Calculated properties

We ran ωB97X-D3(BJ) on the product complex of the gas-phase abstraction InF3 + H → InF2 + HF (doublet) and found that its In-F distance (bond that the reaction breaks) is 2.40 Å, its In-F Mayer bond order (bond that the reaction breaks) is 0.25, its H-F distance (bond that the reaction forms) is 0.99 Å and its H-F Mayer bond order (bond that the reaction forms) is 0.78.

When gaseous InF3(PH3) is calculated with PBE0-D3(BJ), the In-F distance (centre to ligand) is 1.946 Å, the In-P distance (centre to ligand) is 2.682 Å, the intrinsic atomic orbital charge on the central In is 1.51 e and the Bader charge on the central In is 1.97 e.

When the reactant complex of the gas-phase ligand exchange InF3 + Si2H6 → InHF2 + SiH3SiH2F (singlet) is calculated with ωB97X-D3(BJ), the In-F distance (bond that the reaction breaks) is 1.96 Å, the In-F Mayer bond order (bond that the reaction breaks) is 0.74, the Si-H distance (bond that the reaction breaks) is 1.54 Å, the Si-H Mayer bond order (bond that the reaction breaks) is 0.71, the In-H distance (bond that the reaction forms) is 2.02 Å and the In-H Mayer bond order (bond that the reaction forms) is 0.23.

When the pre-reaction complex of the gas-phase protolysis InF3 + HI → InF2I + HF (singlet state) is calculated with ωB97X-D3(BJ), the In-F distance (bond that the reaction breaks) is 1.95 Å, the In-F Mayer bond order (bond that the reaction breaks) is 0.81, the H-I distance (bond that the reaction breaks) is 1.61 Å, the H-I Mayer bond order (bond that the reaction breaks) is 0.95, the In-I distance (bond that the reaction forms) is 2.89 Å and the In-I Mayer bond order (bond that the reaction forms) is 0.39.

We ran ωB97X-D3(BJ) on the gas-phase silyl-transfer TS leading from the reactants InF3 and Si2H6 to the products In(SiH3)F2 and SiH3F (reaction path with 2S+1 = 1) and found that its In-F distance (breaking bond) is 2.10 Å, its In-F Mayer bond order (breaking bond) is 0.38, its Si-Si distance (breaking bond) is 2.44 Å, its Si-Si Mayer bond order (breaking bond) is 0.78, its In-Si distance (forming bond) is 2.63 Å and its In-Si Mayer bond order (forming bond) is 0.40.

We ran ωB97X-D3(BJ) on the gas-phase ligand exchange InF3 + Si2H6 → InHF2 + SiH3SiH2F and found that its In-F distance (reacting bond in the first reactant) is 1.92 Å, its In-F Mayer bond order (reacting bond in the first reactant) is 0.91, its Hirshfeld charge on the In in the first reactant is 0.99 e, its Si-H distance (reacting bond in the second reactant) is 1.49 Å, its Si-H Mayer bond order (reacting bond in the second reactant) is 0.95 and its Hirshfeld charge on the Si at the reaction site in the second reactant is 0.2 e.

When the pre-reaction adduct in the vapor-phase ligand substitution InF3 + SiH3N(CH3)2 → In(N(CH3)2)F2 + SiH3F (singlet state) is calculated with ωB97X-D3(BJ), the In-F distance (bond that the reaction breaks) is 1.96 Å, the In-F Mayer bond order (bond that the reaction breaks) is 0.78, the Si-N distance (bond that the reaction breaks) is 1.80 Å, the Si-N Mayer bond order (bond that the reaction breaks) is 0.89, the In-N distance (bond that the reaction forms) is 2.23 Å and the In-N Mayer bond order (bond that the reaction forms) is 0.40.

When gaseous InF(OH)⁺ (singlet, cation of: fluoro(hydroxo)indium) is calculated with ωB97X-D3(BJ), the In-F distance is 1.850 Å, the In-O distance is 1.880 Å and the F-In-O angle is 174 degrees.

When the gas-phase adduct of InF3 with Si2H6 preceding the silylation step that forms In(SiH3)F2 and SiH3F (singlet state) is calculated with ωB97X-D3(BJ), the In-F distance (bond that the reaction breaks) is 1.96 Å, the In-F Mayer bond order (bond that the reaction breaks) is 0.74, the Si-Si distance (bond that the reaction breaks) is 2.34 Å, the Si-Si Mayer bond order (bond that the reaction breaks) is 0.92, the In-Si distance (bond that the reaction forms) is 3.10 Å and the In-Si Mayer bond order (bond that the reaction forms) is 0.15.

We ran ωB97X-D3(BJ) on gaseous InFCl⁺ (singlet, cation of: chlorofluoroindium) and found that its In-F distance is 1.852 Å, its In-Cl distance is 2.185 Å and its Cl-In-F angle is 180 degrees.

When the pre-reaction complex of the gas-phase protolysis InF3 + N2H4 → In(NH2NH)F2 + HF (singlet state) is calculated with ωB97X-D3(BJ), the In-F distance (bond that the reaction breaks) is 1.96 Å, the In-F Mayer bond order (bond that the reaction breaks) is 0.77, the H-N distance (bond that the reaction breaks) is 1.02 Å, the H-N Mayer bond order (bond that the reaction breaks) is 0.97, the In-N distance (bond that the reaction forms) is 2.26 Å and the In-N Mayer bond order (bond that the reaction forms) is 0.48.

We ran ωB97X-D3(BJ) on gaseous InF2(OH)⁺ (doublet, cation of: difluoro(hydroxo)indium) and found that its In-F distance (center to ligand) is 1.864 Å, its In-O distance is 2.281 Å, its F-In-F angle is 165 degrees and its F-In-O angle is 97 degrees.